Crystal & System & Method & Remark & Result \\
\hline
wet-etch reaction in which aqueous F⁻ breaks the Si-Si bond of silicon modeled as a SiH$_{2}$(OH)-SiH$_{3}$ cluster & 3 additional explicit water molecules, 1 M etchant, associative mechanism & r²SCAN-D4/SMD//B3LYP-D4 & this method missed its lab check & free energy of the pre-reaction complex with respect to the isolated reactants at 25 °C 14.8 kJ mol⁻¹; activation free energy from the separated reactants to the first transition state (Si–F bond formation) at 25 °C 45.3 kJ mol⁻¹; Gibbs free energy of the first intermediate (adduct) relative to the separated reactants at 25 °C 30.2 kJ mol⁻¹; ΔG$_{TS2}$ (Si-Si breaking, T = 25 °C, relative to the free reactants) 47.5 kJ mol⁻¹; second-intermediate free energy referenced to the free reactants (bond broken, entering group bonded to the centre, 25 °C) 40.2 kJ mol⁻¹; Gibbs free energy of the product complex relative to the separated reactants at 25 °C -69.1 kJ mol⁻¹ \\
aqueous oxidation of the Si-Si bond of Si(SiH3)(SnH3)(OH)-SiH3 (a cluster model of SiGeSn) by peracetic acid & 3 extra explicit H2O, [etchant] = 1 M, multistep oxidation pathway & ωB97M-V/C-PCM//B3LYP-D4 & this method missed its lab check & free energy of the pre-reaction complex with respect to the isolated reactants at 25 °C 31.9 kJ mol⁻¹; free energy of activation from the separated reactants to the first transition state at 25 °C (Si–O bond formation with 2 hydrogen transfers) 76.1 kJ mol⁻¹; Gibbs free energy of the intermediate (adduct) relative to the separated reactants at 25 °C 69.0 kJ mol⁻¹; ΔG‡ of TS2 measured from the separated reactants at 25 °C (Si–O formation with Si–Si and O–O scission and 2 H transfers) 93.8 kJ mol⁻¹; Gibbs free energy of the product complex relative to the separated reactants at 25 °C -500.6 kJ mol⁻¹ \\
the aqueous cleavage of the Zn-O bond of Zn(OH)(H2O)2-OSn(OH)3 (a cluster model of an oxide of In, Ga, Zn or Sn, such as IGZO or ITO) by acid hydrolysis with H3O⁺ & 3 further explicit waters, etchant at 1 mol/L, hydrolysis & LC-ωPBE-D3(BJ)/SMD//B3LYP-D4 & this method missed its lab check; a structure keeps a stray imaginary mode; includes the metal's uptake of water; the metal may hold too few waters; forms with a further bridge, which can be much lower, were left out & free energy of the pre-reaction complex with respect to the isolated reactants at 25 °C -119.9 kJ mol⁻¹ \\
Si–O bond cleavage by HF in the low-k organosilicate cluster model Si(CH$_{3}$)$_{2}$(OH)-OSi(OH)$_{3}$ in aqueous solution & 3 additional explicit water molecules, 1 M etchant, associative mechanism & ωB97M-V/C-PCM//B3LYP-D4 & this method missed its lab check & free energy of the pre-reaction complex with respect to the isolated reactants at 25 °C 9.5 kJ mol⁻¹; activation free energy from the separated reactants to the first transition state (Si–F bond formation) at 25 °C 93.1 kJ mol⁻¹; Gibbs free energy of the intermediate (adduct) relative to the separated reactants at 25 °C 70.9 kJ mol⁻¹; ΔG$_{TS2}$ (Si-O breaking + H transfer, T = 25 °C, relative to the free reactants) 83.9 kJ mol⁻¹; Gibbs free energy of the product complex relative to the separated reactants at 25 °C 8.6 kJ mol⁻¹ \\